DFT results

- Hf2YCa3As6 (C2/m): GGA-PBEsol softest optical mode frequency at q = 0 (negative if unstable) 79.09 cm^-1